Simulation summary

When ZrHfCa$_{2}$SbP$_{3}$ in Pm, No. 6 (at p = 1 GPa) is calculated with SCAN+rVV10, the V/N is 22 Å³/atom.
We ran r2SCAN on FrAu2CuSe2 in C2/m (+2% uniaxial strain along [010]) and found that its lattice parameter a is 9.103 Å, its lattice constant b is 6.688 Å, its c is 6.460 Å, its D$_{calc}$ is 7.137 g/cm3, its nearest-neighbor distance averaged over all atoms is 2.584 Å and its shortest Fr nearest-neighbour distance is 3.718 Å.